Computed values

Within r2SCAN meta-GGA, CeNi5 (P6/mmm, hexagonal) is found to have an interband ε2 (3 eV) of 14 and an interband ε2 (5 eV) of 6.8. ScAuGe (Pnma) was studied in r2SCAN meta-GGA, where its interband ε2 (3 eV) equals 18 and its interband ε2 (5 eV) equals 8.9. Ca2AuZnN (P21/m, monoclinic) was studied in r2SCAN meta-GGA, where its interband ε2 (3 eV) equals 6.6 and its interband ε2 (5 eV) equals 5.5. La6PtGa2 (P-62m, hexagonal) was studied in r2SCAN meta-GGA, where its interband ε2 (3 eV) equals 8.2 and its interband ε2 (5 eV) equals 6.4.